DFT results

I1 O4 Y3 in P4/mmm, tetragonal / OFR2 / mean electron effective mass: 0.91 m_e
Br2 Cs1 I1 in P63/mmc, hexagonal / HSE06 hybrid DFT / mean electron effective mass: 0.91 m_e